formula & space group & system & method & remark & result \\
\hline
bixbyite scandium(III) oxide & - & C_i migration, -2 charge state & CCSD(T) embedded in RPA+ & this method missed its lab check & migration energy barrier for 3D percolation 1.78 eV \\
NaCdAs & Pnma, No. 62 & Mg replacing Na (Mg_Na), at the chemical potential limit most favorable to the defect & r²SCAN with HSE06 band edges & - & E_f(q = +1, EF = E_VBM) 0.25 eV; E_f(q = 0, EF = E_VBM) 0.48 eV \\
SrAl2GeO6 & C2/c, No. 15 & Sr vacancy (V_Sr), at the chemical potential limit most favorable to the defect & r²SCAN with HSE06 band edges & further charges may be stable & E_f(q = -1, EF = E_VBM) 5.50 eV; E_f(q = -2, EF = E_VBM) 7.67 eV \\
ordered Hg0.25Zn0.75Te & Pmn2_1, No. 31 & interstitial Zn (Zn_i) & r²SCAN+rVV10 with HSE06 band edges & further charges may be stable & trap level Et − Ev (2+/+) 0.67 eV; trap depth Ec − Et (2+/+) 0.97 eV; trap level Et − Ev (+/0) 0.79 eV; trap depth Ec − Et (+/0) 0.86 eV \\
luzonite Cu3AsS4 & - & As-on-S antisite (As_S) & r²SCAN with HSE06 band edges & further charges may be stable & number of singly occupied orbitals in the 0 charge state 1 \\
ordered Zr0.75Ti0.25O2 & I-42m, No. 121 & Mn replacing Zr (Mn_Zr), Wyck. 4d, x/a = 0, y/b = 0.5, z/c = 0.25 & r²SCAN with HSE06 band edges & - & trap level Et − Ev (0/-) 2.40 eV; trap depth Ec − Et (0/-) 2.73 eV; trap level Et − Ev (-/2-) 2.87 eV; trap depth Ec − Et (-/2-) 2.26 eV \\
Cu2B2SeS3 & C2 & (11-1) surface, ending in Se over CuB, from the bulk band edges & r2SCAN meta-GGA & - & E_vac − E_VBM 5.15 eV \\
delafossite CuRhO2(01-15) & - & outermost layer a half-occupied layer of Cu, subsurface RhO2, from the bulk band edges & r2SCAN meta-GGA & - & E_vac − E_VBM 4.83 eV \\